Li24(PO3)(PO4)7 (#8); DFT-HSE06; computed energy band gap: 6.28 eV
lithium gold oxide Li3AuO2 (#69); DFT-r2SCAN; computed energy band gap: 2.32 eV